Computed values

ωB97M-V/SMD//B3LYP-D4 predicts that the second transition state in the aqueous cleavage of the Zn-O bond of Zn(OH)(H2O)2-OIn(OH)2(H2O) (a cluster model of an oxide of In, Ga, Zn or Sn, such as IGZO or ITO) by HF2⁻ (3 further explicit waters, etchant at 1 mol/L, a path on which the metal first binds the new group; at this point: Zn-O breaks) has a charge of the central Zn in Knizia's intrinsic atomic orbital scheme of 1.57 e and a q_IAO(leaving O) of -0.95 e.